Simulation summary

We ran TASK on r²SCAN geometries on the antiphase boundary on (112) in BAs [F-43m] (periodic supercell of length 30 Å holding two distinct boundaries) (remark: not checked against measurements) and found that its theoretical BGN is 0.628 eV, its valence-band offset relative to the perfect crystal (positive when the edge is higher) is 0.135 eV and its conduction band offset relative to the perfect crystal (positive upward) is -0.492 eV.